First-principles data

According to r2SCAN meta-GGA, a neutral aluminum vacancy (next to 8 Co) in Al4 Co3 Ni1 [P4/mmm] (32 atoms per supercell, pure elements as reference) has a ΔEf of 3.83 eV.